compound; symmetry; system; method; remark; result
Si; Fd-3m; (111) cleavage through a layer of substitutional As on Si sites, 1.95 As atoms/nm² (1 per 4 primitive surface cells), charge-neutral supercell, cleaved between atomic layers 2.36 Å apart, As on the relaxed cleavage surface; r2SCAN; "may depend on the slab's thickness; on a k-mesh that may miss the band edges"; calculated energy gap of the slab with surface states taken into account 0.30 eV
amorphous HfO2 with 6.7 OH per nm², then modified (OH replaced by Cl: 0.8 per nm²); -; recoil ejection of Cl from the surface, kick along the outward normal to the Cl atom, which has 1 Cl-Hf bond to the surface and is outermost, 1.19 nm² cell at 0 K; r2SCAN; "a learned potential made the glass; on a coarse k-mesh that may miss the band edges"; calculated slab Eg before the momentum kick 4.30 eV
α-cristobalite SiO₂(101) surface with 4.9 F atoms per nm²; -; recoil ejection of O from the surface, kick 25° from the outward normal at a random open azimuth to the O atom, which has 2 O-Si bonds to the surface and lies 1.42 Å below the highest atom, 1.63 nm² cell at 0 K; r2SCAN; on a coarse k-mesh that may miss the band edges; calculated slab Eg before the momentum kick 7.09 eV